compound & space group & case & functional & remark & result \\
\hline
ordered In$_{0.5}$Ga$_{0.5}$N & #156 & +1.2% shear strain between [0001] and [1-100] & PW91 & - & hole conductivity effective mass (directional harmonic mean) 0.168 m_0 \\
ordered AlTe$_{0.25}$Se$_{0.25}$S$_{0.5}$ & #156 & +3% uniaxial strain along [11-20] & PBE+D3(BJ) & doubtful: the gap is so narrow that the bands may be inverted & hole conductivity effective mass (directional harmonic mean) 0.303 m_0 \\
Cd1 O7 Pb1 Si2 & #5 & - & r2SCAN & - & hole conductivity effective mass (directional harmonic mean) 1.616 m_0 \\
monoclinic rubidium molybdate & - & +2% uniaxial strain along [100] & PBE & - & hole conductivity effective mass (directional harmonic mean) 4.276 m_0; elastic strain energy 0.708 meV/atom; uniaxial stress (tension positive) 0.567 GPa \\
ordered Si$_{0.75}$Ge$_{0.25}$O$_{2}$ & #47 & - & LDA & - & hole conductivity effective mass (directional harmonic mean) 1.253 m_0 \\
Ga2AlN3 & P63mc & - & PBEsol & - & hole conductivity effective mass (directional harmonic mean) 0.570 m_0 \\
GeF2 & Pnma & - & LDA & doubtful & hole conductivity effective mass (directional harmonic mean) 7.242 m_0 \\
c-zirconia & - & at 7.5 GPa & PBE & - & hole conductivity effective mass (directional harmonic mean) 0.707 m_0 \\
InAlO3 & P63/mmc & -1% biaxial strain in the (10-10) plane & LDA & doubtful & hole conductivity effective mass (directional harmonic mean) 1.406 m_0 \\
ordered Hf$_{0.5}$Ti$_{0.5}$O$_{2}$ & #26 & - & PBEsol & doubtful & hole conductivity effective mass (directional harmonic mean) 3.663 m_0 \\
Cl1 Cu1 F1 H1 & #160 & - & PBE+D3(BJ) & doubtful & hole conductivity effective mass (directional harmonic mean) 0.868 m_0 \\
ordered PbHf$_{0.5}$Ti$_{0.5}$O$_{3}$ & #123 & - & LAK & doubtful & hole conductivity effective mass (directional harmonic mean) 1.671 m_0 \\
ordered Ba$_{0.5}$Ca$_{0.5}$SnO$_{3}$ & #6 & - & LDA & doubtful & hole conductivity effective mass (directional harmonic mean) 1.091 m_0 \\
K4 S4 Sn1 & #215 & - & WC & doubtful & hole conductivity effective mass (directional harmonic mean) 5.878 m_0 \\
Tl6TeO6 & R-3 & - & PBE & - & hole conductivity effective mass (directional harmonic mean) 0.989 m_0 \\
ordered Mg$_{0.25}$Cd$_{0.375}$Hg$_{0.375}$Te & #16 & - & PBE & - & hole conductivity effective mass (directional harmonic mean) 0.114 m_0 \\
ordered CsI$_{0.5}$Br$_{0.5}$ & #123 & - & PBE & - & hole conductivity effective mass (directional harmonic mean) 1.311 m_0; arithmetic mean of the Voigt and Reuss shear moduli 5.67 GPa; Young's modulus (Voigt–Reuss–Hill average) 14.50 GPa; single-crystal elastic constant C11 23.91 GPa; single-crystal elastic constant C12 4.31 GPa \\
ordered Hf$_{0.5}$Zr$_{0.5}$GeO$_{4}$ & #82 & +1.6% biaxial strain in the (001) plane, other dimensions held & PBE & doubtful & hole conductivity effective mass (directional harmonic mean) 3.418 m_0 \\
ScCu3In2O6 & C2/m & +1.6% biaxial strain in the (001) plane, other dimensions held & WC & doubtful & hole conductivity effective mass (directional harmonic mean) 2.950 m_0 \\
Zn2InAl3O8 & R-3m & - & PBEsol & - & hole conductivity effective mass (directional harmonic mean) 1.764 m_0 \\
La1 O6 Ru1 Sr2 & #148 & +3% biaxial strain in the (11-20) plane & vdW-DF & doubtful & hole conductivity effective mass (directional harmonic mean) 3.069 m_0 \\
La2BiAlO6 & C2/m & - & PBEsol & - & hole conductivity effective mass (directional harmonic mean) 2.019 m_0 \\
ZrPtS2Se2 & - & sheet, +3% uniaxial strain along a shortest lattice vector & WC & - & hole conductivity effective mass (directional harmonic mean) 0.636 m_0 \\
ordered GaSe$_{0.5}$S$_{0.5}$ & #186 & - & PBEsol+D3(BJ) & - & hole conductivity effective mass (directional harmonic mean) 0.275 m_0 \\